Simulation summary

formula & space group & functional & remark & average electron effective mass [m₀] \\
\hline
CdLa2O6Si & R-3 & r²SCAN & - & 0.77 \\
potassium iridium sulfide (KIrS2) & P6_3/mmc & TPSS & - & 0.43 \\
Cd2MgS2Te & P3m1 & PBEsol+D3 & doubtful: the gap is so narrow that the bands may be inverted & 0.10 \\
potassium magnesium arsenide (KMg4As3) & R-3m & r2SCAN+D3(BJ) & doubtful & 0.34 \\
potassium calcium tin sulfide (K2CaSn2S4) & C2/m & MGGAC & - & 0.49 \\
gold copper chloride (Au3CuCl4) & I-42m & HSE & - & 0.23 \\
Mg4S3Se2Zn & R3m & r²SCAN & - & 0.22 \\
Al2BaPo4 & I422 & MS0 & - & 0.28 \\